## Hf2ZrN4 [Cmcm]
HSE06 results
calculated min. direct gap: 1.01 eV
calculated E_g (with SOC): 0.75 eV
theoretical density: 10.03 g/cm^3
energy above the convex hull of competing phases: 7 meV/atom

## Zn2SiSe4 [I-42m]
HSE06 results
calculated VBM–CBM gap: 3.22 eV

## γ-Nb4N3 [I4/mmm]
LDA results
compression modulus: 320 GPa

## Ti2Ga5 [Cmcm], (171) surface
r2SCAN results
vacuum work function: 4.14 eV

## La2Mg7 [P-3m1]
r²SCAN+rVV10 results
remark: 37% if the elements aren't told apart
fraction of the Wulff shape covered by the predominant {hkl} family: 22 %

## VSi2O6 [C2/c]
r²SCAN+U results
O vacancy formation energy E_vac at the surface: 5.37 eV

## Zr27AsTe26 (11-21) surface [P-6m2]
r2SCAN results
γ_surf: 1.24 J m-2

## NbTe3 [Cmcm]
rev-vdW-DF2 results
interlayer sliding barrier: 9.84 meV Å⁻²
interlayer sliding barrier (at the harder gap if there are two): 9.84 meV Å⁻²

## pentafluorophenylsilver (AgC6F5) [Cmcm]
r²SCAN+rVV10 results
formation energy per atom: -0.67 eV per atom

## tantalum tetratelluride (TaTe4) [P4/mcc]
PBEsol results
shear modulus G: 21 GPa
elastic modulus (E): 53 GPa

## IrSi7O16 [C2]
r2SCAN results
volume per atom: 15.3 Å^3/atom

## PbHf(BO3)2 [R-3]
r2SCAN results
volume per atom: 12.3 Å^3/atom